DFT results

We ran rev-vdW-DF2 on orthorhombic Sc-Rh-Cu-Au compound ScRhCuAu (Pmmm) and found that its density of states within about 0.2 eV of the Fermi level is 0.139 states/eV per atom. We ran PBEsol+SOC on cubic Ti-Ir-Co-Al compound TiIrCoAl (F-43m) (remark: doubtful: the average over energy may be far from the value at the Fermi level itself, and can even change the other way) and found that its density of states within about 0.2 eV of the Fermi level is 0.390 states/eV per atom. When orthorhombic W-Ru-Al compound W2Ru3Al3 (Amm2) is calculated with GGA-PBEsol, the density of states within about 0.2 eV of the Fermi level is 0.439 states/eV per atom, the shear modulus (Hill average) is 93.69 GPa, the Young's modulus (Hill average) is 248.4 GPa, the Poisson's ratio (Hill average) is 0.326, the longitudinal speed of sound in a polycrystal is 5.744 km/s and the transverse speed of sound in a polycrystal is 2.922 km/s. When tetragonal Ba-Mg-Zn-Ga compound BaMgZnGa2 (I-4m2) is calculated with LDA, the density of states within about 0.2 eV of the Fermi level is 0.465 states/eV per atom.